First-principles data

Mn substituting for Ru at the coincidence interface of RuAl(110) with N-terminated TiN(111), substituting for Ru 0.9 Å from the interface plane, one solute atom per 1.64 nm², matched at 13:21 surface cells, rotated by 11.3°, TiN strained by 1.7% and -1.2% by r²SCAN (remark: not checked against measurements; an idealized interface, with no sites tried inside the TiN) => E_seg relative to a substitutional site in bulk RuAl (negative if bound) -0.66 eV
substitutional Ti at the Ru site of the Σ5 (310)[001] symmetric tilt grain boundary in CsCl-type RuAl, solute on the most highly compressed Ru site, 0.84 nm² of boundary per solute atom by r²SCAN (remark: not checked against measurements) => E_seg relative to a substitutional site in bulk RuAl (negative if bound) 0.77 eV